DFT results

According to transition-state theory on r2SCAN+rVV10, the reaction [C4H7O]* + MoCl5 → Cl* + [C4H7O]MoCl4* at a full inhibitor layer of butanal (bound by butanal → C4H7O* + ½ H2; 5.6 per nm²) on bare TiN(100) (1.78 nm² cell, gas at 10 Pa) (remark: not checked against measurements; each molecule is taken to wait as the bound ion; from a constrained structure, not a true saddle; the adsorbed precursor is ionized, so this holds only at about one per cell; the top may be a constrained point on the way into the layer; with estimated vibrations) has an activation energy for reaction out of the adsorbed state from the Arrhenius equation at 400 °C of 1.61 eV, a base-10 logarithm of the Arrhenius A factor for reaction from the adsorbed precursor state in s⁻¹ at 400 °C of 12.2 and a base-10 logarithm of the unimolecular rate constant from the adsorbed state in s⁻¹ at 400 °C of 0.1. According to detailed balance with unit sticking on rev-vdW-DF2, HI/Co(0001) (remark: this method missed its lab check on binding energies) has a base-10 logarithm of the desorption rate constant in s⁻¹ at 200 °C of 8.8, a base-10 logarithm of the desorption rate constant in s⁻¹ at 300 °C of 9.8 and a base-10 logarithm of the desorption rate constant in s⁻¹ at 400 °C of 10.5. At the r2SCAN+rVV10 level, Zn/Hf co-substituted wurtzite Al₀.₇₅Sc₀.₂₅N with cation-site fractions of 2.08% Zn and 2.08% Hf (zero external stress, random alloy modelled by one Al₃₄Sc₁₂HfZnN₄₈ SQS) shows an average Z*_Born(Hf) for directions perpendicular to c of 3.71 e, a mean Z*_33 of Hf (3 ∥ c) of 4.25 e, an average Z*_Born(N) for directions perpendicular to c of -2.72 e and a mean Z*_33 of N (3 ∥ c) of -2.88 e. At the transition-state theory on r2SCAN+rVV10 level, the reaction SiMe3Cl → C3H8ClSi* + H* (by C-H scission; SiMe3Cl = chlorotrimethylsilane) on bare tungsten(110) (surface cell area 1.13 nm², p = 10 Pa) (remark: this method missed its lab check on sticking probabilities; assumes that the H is carried off; with estimated vibrations) shows a log10(net TOF / s⁻¹) at 150 °C, without competing reactions of 3.9, a log10(net TOF / s⁻¹) at 250 °C, without competing reactions of 3.3, a log10(net TOF / s⁻¹) at 350 °C, without competing reactions of 2.9 and a log10(net TOF / s⁻¹) at 450 °C, without competing reactions of 2.6. According to r2SCAN on HSE06 geometries, the (B_{Si} + O_{C}) complex in 4H-SiC (No. 186) (4H polytype, charge 0, spin 1/2, on the hexagonal site of C and the quasi-cubic site of Si, about Cs symmetry, nucleus: C with 4 Si at 1.88 to 1.92 Å, 4.41 Å from the atom with the most spin) has an atomic spin population (Voronoi partitioning) of 0.016 electrons. At the r2SCAN meta-GGA level, a Zn atom (bonded to 4 O; 3.97 Å from the defect) at an O vacancy holding one H (charge -1; as H on metal; the missing O was bonded to 1 In, 1 Ga and 2 Zn; nearest metals Zn at 1.6 Å, In at 1.6 Å, Zn at 2.1 Å, Zn at 2.4 Å and Ga at 2.9 Å) in amorphous In-Ga-Zn-O (In:Ga:Zn = 1:1:4) (remark: such values missed their lab check; a learned potential made the glass; it may ionize in a larger cell; metals trap two of the electrons, and in HSE06 such forms are almost never as stable as charge +1; the sign means little, as η is near 1) shows a QCC C_Q for Zn-67 of 30.4 MHz and a η (EFG) of 1. According to PBE0-D3(BJ)/SMD//B3LYP-D4, the reaction of Sc(OH)₂(H₂O)–OSc(OH)₂(H₂O) (model compound for Sc₂O₃) with HF and the H₃O⁺ ion that cleaves the Sc–O linkage in water (microsolvated by 3 additional H2O, c(preassociated etchant) = 1 mol/L, entering ligand first adds to the metal center) (remark: this method missed its lab check; the metal has fewer neighbors than in many solids, so may react far more easily than its film; the metal may hold too few waters; ωB97M-V's barriers on metals are below measured ones; forms with a further bridge, which can be much lower, were left out) has an effective activation Gibbs energy at 25 °C (maximum rise above the lowest preceding minimum, reactants included) of 49.6 kJ/mol and a log10 of the Eyring rate constant per bond (s⁻¹) at 25 °C and 1 M preassociated etchant of 4.1. At the ωB97M-V//ωB97X-D3(BJ) level, the gas-phase DEA reaction Ge(GeH₃)Cl₃ + e⁻ → Ge(GeH₃)Cl₂ + Cl⁻ (remark: not checked against measurements) shows a thermochemical reaction threshold ΔE(0 K) of 0.25 eV.